Calculated properties

Calculations on Sc2PdAl (P4/mmm) with r2SCAN yield an elongation of the equilibrium crystal habit of 1, a flatness of the equilibrium crystal habit of 1.056, a mean surface energy of the equilibrium morphology of 1.40 J m⁻², a ΔEf (5 nm particle) of -0.490 eV per atom and a Wulff shape sphericity Ψ of 0.95.